Simulation summary

layered hexagonal AlN co-doped with 8.33 cat% Ca and 8.33 cat% Hf, held flat, pinned to the wurtzite polymorph's (0001) surface mesh, biaxial in-plane strain of -2%, cation disorder from a single Al40Ca4Hf4N48 SQS / r²SCAN+rVV10 / mean net Bader charge of Al 2.51 e / mean net Bader charge of Ca 1.35 e / mean net Bader charge of Hf 2.34 e / mean net Bader charge of N -2.40 e
one He atom on free-standing graphene with a four-atom hole (one C and its three neighbours), at the penetration transition state / HSE06-D3(BJ) on r²SCAN+rVV10 geometries (remark: the spin state depends on the k-mesh) / total magnetic moment 1 μ_B
H-terminated Si0.5Ge0.5(100)-(2×1) with one H per dimer atom, etch step (*Ge)(*Si)SiH2 → the surface without it + SiH2(g) (SiH2 leaving; once the site has reacted with 1 H2), at the Si that starts bonded to H at 1.49, H at 1.49, Si at 2.35 and Ge at 2.39 Å, whose 2.39 Å bond breaks, whose 2.35 Å bond breaks, 1.22 nm² cell / r²SCAN+rVV10 (remark: this method missed its lab check on desorption; one random arrangement of the alloy) / ΔE_rxn (to separated products) 4.79 eV
adsorbate-free cubic-phase TaN(100) with structural distortion, surface Ta atom (bonded to H and 5 N; 0.6 Å below the adsorbate-free surface's top heavy atom; one of 3 alike) beside intact adsorbed trisilylamine, surface concentration Γ = 0.65 nm⁻² / PBEsol ΔSCF on r²SCAN+rVV10 geometries (remark: its lab check passed, but had no case like this; the thin slab distorts; the surface is metastable, as it has a lower form; the slab is probably too thin, so it may be 0.4 eV off; its calibration, in a metal, may not carry over; at best metastable, as a reacted form is lower; a bond of the surface opens) / Ta 4f7/2 core-level binding energy relative to E_F (calibrated against one experimental peak) 23.53 eV
monoclinic ZrO2 in P21/c, Al on Zr's site next to N on O's site, charge -1, spin 1/2, on the O site with 3 Zr at a mean 2.09 Å, about C1 symmetry, nucleus: O with 1 Al at 1.86 Å and 2 Zr at 2.02 to 2.14 Å, 2.76 Å from the atom with the most spin / r²SCAN on HSE06 geometries (remark: this charge is never the stable one; in a test radical the isotropic part was over 25% off the all-electron value) / isotropic part of the ¹⁷O hyperfine tensor -6.59 MHz / anisotropic ¹⁷O hyperfine coupling constant b (A∥ = a + 2b) -3.03 MHz
amorphous oxide of In and Zn in the atomic ratio 1:5, O atom (bonded to 4 Zn; 3.97 Å from the defect) at interstitial H (charge +1; as a hydroxyl; nearest metals Zn at 2.3 Å, Zn at 2.4 Å, Zn at 2.5 Å, Zn at 2.5 Å and Zn at 2.8 Å) / r²SCAN (remark: not checked against measurements; a learned potential made the glass; without the cell's charged background, about 0.2 eV higher per unit of positive charge; with the core hole its sign may differ) / O 1s BE shift (initial state only) vs. mean O BE of the defect-free film 0.02 eV / defect-induced initial-state shift in the O 1s binding energy of the same atom -0.05 eV
amorphous In-Ga oxide (In:Ga = 1:1), O atom (bonded to 2 In and 1 Ga; 3.42 Å from the defect) at an O vacancy (charge 0; the missing O was bonded to 3 In and 1 Ga; nearest metals In at 1.6 Å, In at 2.0 Å, Ga at 2.4 Å, In at 2.4 Å and In at 3.7 Å) / r²SCAN (remark: such values missed their lab check; a learned potential made the glass) / ¹⁷O quadrupole coupling C_Q (eQV_zz/h) 2.58 MHz / asymmetry parameter η of the electric field gradient tensor 0.70
Hf(NH3)CpCl3 adsorbed on Hf/N-terminated HfN(100) / rev-vdW-DF2 (remark: an adsorbate's ring lies on the surface, and has nearly left its metal) / Hf–H bond distance in the adsorbate 2.09 Å / C–H bond distance in the adsorbate 1.16 Å / longest Hf-Cl bond length in the adsorbate 2.59 Å / Hf–N bond distance in the adsorbate 2.42 Å
alpha-quartz GeO2 in P3121, vacancy of O, net spin 1 μB at charge +1 and 0 μB at charge 0, in a metastable form at charge +1 / r²SCAN (remark: one charge is never the lowest (negative U); such barriers missed their lab check, and real ones can be far lower) / ΔE_b for electron capture, q = +1 (classical, from potential energy curves along the configuration coordinate) 0.65 eV
PtF5* dissociation to PtF4* + F* at the (111) surface of platinum / harmonic transition-state theory on rev-vdW-DF2 (remark: this method missed its lab check on barriers) / log10(k_f/s⁻¹) at 200 °C 7.6 / log10(k_f/s⁻¹) at 300 °C 8.5 / log10(k_f/s⁻¹) at 400 °C 9.2 / log10(k_rev/s⁻¹) at 300 °C, per site at unit coverages 3.8
Al in Fm-3m, cubic, interstitial B paired with Ti substituting for Al, 108-atom host supercell / RPBE on rescaled r²SCAN geometries (remark: not checked against measurements; the interaction reaches far, so further shells and periodic images may matter) / E_b of the most stable configuration found (E_b > 0 for attraction) 0.284 eV
diamond cubic Si, bismuth-carbon pair (BiSi–CSi), ground-state structure at each charge state q / DD-r²SCAN / (+/0) donor level above the valence band 0.66 eV / pressure coefficient of the (+1/0) transition level relative to the valence band maximum 8 meV/GPa / pressure coefficient of E_C − ε(+1/0) -25 meV/GPa
Sb adatom on free-standing monolayer GaSe / HSE (remark: the same atoms are lower as another defect; a charge is only barely stable; such values missed their lab check) / acceptor ionization energy (0/−) 2.75 eV / (0/−) acceptor level below the conduction band 0.10 eV / (0/-1) transition level referenced to vacuum -3.56 eV
Al(N(CH3)2)Cl2 adsorbed on Al/Cu-terminated η2-CuAl(001) (axes b < c < a) / detailed balance with unit sticking on rev-vdW-DF2 (remark: this method missed its lab check on binding energies) / log10 of the thermal desorption rate constant k_des in s⁻¹ at 200 °C -9.1 / log10 of the thermal desorption rate constant k_des in s⁻¹ at 300 °C -4.4 / log10 of the thermal desorption rate constant k_des in s⁻¹ at 400 °C -1.1
threefold-coordinated C atom (Si_3≡C•) near the interface of SiO2 on polar 4H-SiC faces, 0.8 Å into the 4H-SiC from interface 2, the C face, (000-1), of 4H-SiC against SiO2, total charge 0, reaction: C• + H2S → C-SH + H / r²SCAN (remark: one path at one site in one model; the bonds that change differ from those named; the end is hardly a minimum; only H's modes are counted; not checked against measurements) / ZPE correction to the forward barrier (H) -0.214 eV / ZPE(TS) − ZPE(initial state), D isotope -0.151 eV / zero-point vibrational energy correction to the reverse activation barrier, ordinary hydrogen (¹H) -0.008 eV / change in reverse barrier height due to zero-point energy, D case -0.005 eV / reaction ZPE change, products minus reactants, with ¹H -0.206 eV / reaction ZPE change, products minus reactants, with D -0.146 eV
Σ17 (530)[001] symmetric tilt boundary in bcc tungsten containing carbon impurities, interstitial solute, areal density 1.14 nm⁻² / PBEsol + Landauer transport (remark: the same calculation in r2SCAN missed its lab check on pure metals' clean boundaries; may not be converged) / RA_doped − RA_clean -0.18 fΩ m² / area-normalized resistance 1.22 fΩ m² / R̄ 52.9 % / area-normalised Landauer conductance, G/A 0.4349 ×10¹⁵ S/m²
amorphous-phase HfSiO4, reaction Hf-O + CH3OH → Hf-OCH3 + H-O of one molecule with one Hf-O bond, single site chosen for a low-energy product: bond length 1.87 Å, Hf under attack with 6 O neighbors, departing O with 2 Hf neighbors and a bond angle of 149° / rev-vdW-DF2 on r²SCAN+rVV10 geometries (remark: the same calculation in r2SCAN+rVV10 missed its lab check on reaction energies; a learned potential made the glass; other bonds change too; the search is unsure in glasses with a metal; the attacked bond doesn't fully break) / energy of the product minus that of the free molecule plus the empty glass -1.20 eV
CH2CH(O)CCH on the (100) surface of iridium / rev-vdW-DF2 (remark: this method missed its lab check) / formation energy relative to CH4(g), H2O(g) and H2(g) 3.47 eV
monolayer of MoS2, then modified (S replaced by 2 O: 2.9 per nm²), recoil ejection of SO from the surface, SO given 2.449 eV along the outward surface normal as one unit, bound by 2 S-O bonds, S 0.87 Å beneath the top atom, 1.40 nm² cell, T = 0 K, one MD run, leaving fragment counted as the kicked atoms and any ligands that stayed on them, without those that detached / r²SCAN molecular dynamics (remark: may be off, as the trajectory didn't conserve energy well) / maximum decelerating force on the outgoing fragment 2.18 eV/Å / Δz at F_max for the departing fragment 0.41 Å
α-GaN, yttrium substituting for gallium (YGa), charge state q = 0 / HSE06 (partly with r²SCAN force constants) + T-matrix (remark: not checked against measurements; from a small supercell, whose images affect the defect strongly) / lowest phonon resonance frequency (sharp or broad resonance) in the scattering phase shifts 3.3 THz
α-quartz SiO2 in P3_221, trigonal, carbon-copper pair (C_O–Cu_i), charge +2, spin 1/2, about C1 symmetry, nucleus: O with 2 Si at 1.60 to 1.61 Å, 2.67 Å from the atom with the most spin / DD-PBE0 on HSE06 geometries (remark: may be spin-contaminated) / isotropic part of the ¹⁷O hyperfine tensor -22.8 MHz / anisotropic ¹⁷O hyperfine coupling constant b (A∥ = a + 2b) -4.57 MHz / ¹⁷O nuclear quadrupole coupling e²Qq/h -5.08 MHz / N↑ − N↓ in the atom's Voronoi cell 0.032 electrons
reaction Ru(acac)2(CO)2* → Ru(acac)(CO)2* + acac* on Al-terminated RuAl(100) precovered with 1.9 acac per nm², 1.61 nm² cell, acac: acetylacetonate / optB88-vdW//rev-vdW-DF2 (remark: the same calculation in rev-vdW-DF2 missed its lab check on clean surfaces' barriers; the barrier may be far too high, as the path may not begin at the reactant's lowest pose; the clean surface was searched harder than the layer; it binds differently on the clean surface) / ΔΔE_TS (covered − clean, each vs. gas phase) 0.92 eV
amorphous indium gallium zinc oxide with an atomic ratio of In:Ga:Zn = 1:4:1, Zn atom (bonded to 5 O; 3.73 Å from the defect) at an O vacancy (charge +2; the missing O was bonded to 1 In, 1 Ga and 1 Zn; nearest metals Ga at 2.4 Å, Zn at 2.6 Å, In at 2.6 Å, Ga at 2.8 Å and Ga at 2.9 Å) / HSE06 on r²SCAN geometries (remark: such values missed their lab check; a learned potential made the glass) / ⁶⁷Zn quadrupole coupling constant (C_Q) -23.2 MHz
NH2/NH-terminated β-Si3N4(0001) (6.0 NH2 nm⁻², 6.0 NH nm⁻²), band of the Si-N stretch of NH2 bonded to Hf and Si (4 modes per cell) at the reacting site before the step N-H* + N-HfCl3* → (N)2HfCl2* + HCl (earlier: HfCl4 binds at N-H and loses Cl as HCl), A_cell = 1.5 nm² / r²SCAN+rVV10 (remark: such values missed their lab check in r2SCAN+rVV10) / harmonic band position averaged over modes with intensities as weights 801 1/cm / harmonic frequency of the deuterated isotopologue (D replacing H) 785 1/cm
Gd-substituted Pbca HfO2 (antipolar orthorhombic), Gd/(all cations) = 12.5%, compensating O vacancy site fraction = 3.12%, on a (111) polar-phase template at 0% epitaxial strain, in its own energetically favored orientation, one Hf28Gd4O62 quasirandom configuration / GGA-PBEsol (remark: not checked against measurements) / shortest cell edge in the pseudocubic setting 5.051 Å / intermediate pseudocubic lattice parameter 5.120 Å / largest of the three pseudocubic cell lengths 5.229 Å
amorphous-phase Si2N2O, reaction Si-O + H2S → Si-SH + H-O of one molecule with one Si-O bond, a single typical 1.64 Å bond between the attacked Si (bound to 1 O, 3 N) and the leaving O (bound to 2 Si, bond angle 133°) / transition-state theory on r²SCAN+rVV10 (remark: not checked against measurements; a learned potential made the glass; other bonds change too; may be several orders of magnitude too high; includes the molecule's move from another atom, where it may react more easily; the attacked bond doesn't fully break; no tunnelling or back reaction) / log10 of the rate constant in s⁻¹ from the pre-reaction complex at 25 °C -22.6
lone Na adatom on the Ru(0001)-(1×1)-H surface with H at the fcc sites / r²SCAN+rVV10 (remark: this method missed its lab check on barriers) / adatom migration barrier for hopping in the most favorable direction 0.111 eV
gaseous WF6(NMe3), name: hexafluoro(trimethylamine)tungsten / binary-encounter-Bethe (BEB) theory on G0W0 levels//ωB97X-D3(BJ) (remark: not checked against measurements) / Maxwellian electron-impact ionization rate coefficient at T_e = 2 eV 1.1e-16 m³/s / Maxwellian electron-impact ionization rate coefficient at T_e = 3 eV 1.5e-15 m³/s / Maxwellian electron-impact ionization rate coefficient at T_e = 5 eV 1.5e-14 m³/s / Maxwellian electron-impact ionization rate coefficient at T_e = 10 eV 1.1e-13 m³/s
fluorinated m-HfO2(-111) slab with F coverage of 18.3 nm⁻², recoil ejection of F from the surface, F recoil perpendicular to and away from the surface, outermost site, 1 F–Hf surface bond, cell area 1.31 nm², 0 K / r²SCAN molecular dynamics (remark: not checked against measurements) / energy threshold for recoil-induced ejection (E_thr) 7.59 eV / threshold recoil energy divided by the unrelaxed removal energy 1.06
gas-phase dissociation LaEt2(NH2) → LaEt(NH2) + C2H5 / B2GP-PLYP-D3(BJ)//ωB97X-D3(BJ) (remark: not checked against measurements) / ΔE_diss(0 K) 2.56 eV
O vacancy in amorphous In–Sn–O with a cation ratio In:Sn of 9:1, 5 sites averaged, 3 In and 1 Sn around the O site, E_F at the conduction band minimum, chemical potential referenced to ½O2 / HSE (remark: a learned potential made the glass; not checked against measurements; some of its traps are shallow in r2SCAN, and may ionise in a larger cell; at some sites another trap is over 1 eV lower) / formation energy at charge 0 3.53 eV
antipolar orthorhombic ZrO2 (Pbca) with 6.25% of the cations replaced by La and 3.12% of the anions by H, σ = 0, single SQS configuration, Zr30La2O62H2 / GGA-PBEsol (remark: not checked against measurements) / shortest cell edge in the pseudocubic setting 5.054 Å / intermediate pseudocubic lattice parameter 5.108 Å / largest of the three pseudocubic cell lengths 5.268 Å